{"compound": "rocksalt HgO", "space_group": "Fm-3m, No. 225", "method": "HSE12s", "density of states within about 0.2 eV of the Fermi energy [states/eV per atom]": 0.219, "avg. Fermi velocity vF [10⁵ m/s]": 3.487}
{"compound": "PtNi3Si2", "space_group": "P-6m2, No. 187", "system": "under an applied pressure of 4.5 GPa", "method": "LDA", "density of states within about 0.2 eV of the Fermi energy [states/eV per atom]": 0.545}
{"compound": "Ag4Sn", "space_group": "C2/m, No. 12", "method": "optB86b-vdW", "remark": "doubtful", "density of states within about 0.2 eV of the Fermi energy [states/eV per atom]": 0.269}
{"compound": "HfPo", "space_group": "P63/mmc, No. 194", "method": "TM", "density of states within about 0.2 eV of the Fermi energy [states/eV per atom]": 0.409, "avg. Fermi velocity vF [10⁵ m/s]": 2.381}
{"compound": "Co2Al3", "space_group": "P-3m1, No. 164", "system": "fixed Co2Ga3 cell", "method": "PBEsol", "density of states within about 0.2 eV of the Fermi energy [states/eV per atom]": 0.796}
{"compound": "VAu3", "space_group": "Pm-3m", "method": "PBEsol", "density of states within about 0.2 eV of the Fermi energy [states/eV per atom]": 0.899, "avg. Fermi velocity vF [10⁵ m/s]": 2.882, "DOS spin polarization near EF [%]": 41.66, "C11 [GPa]": 175.8, "C12 [GPa]": 155.4, "C44 [GPa]": 42.50}
{"compound": "Pd5Sn2", "space_group": "P4/mmm", "method": "PBEsol", "density of states within about 0.2 eV of the Fermi energy [states/eV per atom]": 0.178, "GH [GPa]": 57.15, "isotropic Young's modulus in the Voigt–Reuss–Hill (VRH) scheme [GPa]": 153.0, "C11 [GPa]": 209.9, "C12 [GPa]": 127.1, "C13 [GPa]": 137.3}
{"compound": "Ba2PtPdSn4", "space_group": "Amm2, No. 38", "method": "MS-B86bl", "density of states within about 0.2 eV of the Fermi energy [states/eV per atom]": 0.366}